Computed values

HSE06 on r2SCAN+rVV10 cells predicts that hydrogenated amorphous silicon, with 10% H (remark: a learned potential made the glass) has a calculated E_LUMO − E_HOMO, including tail states of 1.65 eV. DFT-HSE06 gives amorphous In_10Ga_1Zn_1O_x (remark: a learned potential made the glass; this method's gaps are too narrow, to judge by measurements; larger cells give narrower gaps) a calculated band gap counting localized tail states as band states of 2.05 eV. G₀W₀@r2SCAN predicts that amorphous Ga-Zn oxide (Ga:Zn = 1:1) (remark: a learned potential made the glass; larger cells give narrower gaps) has a calculated band gap counting localized tail states as band states of 3.60 eV. HSE06 on r2SCAN+rVV10 cells predicts that amorphous Hf2Si2O5N2 (a-Hf2Si2O5N2) (remark: a learned potential made the glass) has a calculated E_LUMO − E_HOMO, including tail states of 4.38 eV.